{"formula": "O adlayer on a monolayer Mo film atop Rh on the Ru(0001) substrate", "xc": "the mean of r2SCAN and BEEF-vdW", "remark": "a layer is far from its own lattice", "O adsorption energy (θ = 1/2 → 1 ML) [eV]": -3.58, "energy change on swapping the surface and subsurface layers under oxygen [eV atom⁻¹]": 0.68}
{"formula": "oxygen on a monolayer of Ir on Ru on Os(0001)", "xc": "RPA (VASP)", "O adsorption energy (θ = 1/2 → 1 ML) [eV]": -0.04}